Compound & Case & Functional & Remark & Harmonic wavenumber (intensity-weighted mean) [cm-1] & Anharmonic wavenumber (Morse estimate) [cm-1] & Harmonic wavenumber with D in place of H [cm-1] \\
\hline
amorphous SiO$_2$ surface model (OH coverage = 4.1 nm⁻²) & band of the O-H stretch of OH bonded to Si (2 modes per cell) at the reacting site before the step O-H* + O-Ru(C5H5)* → (O)2Ru* + CpH (earlier: RuCp2 binds at O-H and loses Cp as CpH), 1.5 nm² supercell & r2SCAN+rVV10 & such values missed their lab check in r2SCAN+rVV10; one small patch, and a learned potential made the glass & 3841 & 3655 & 2797 \\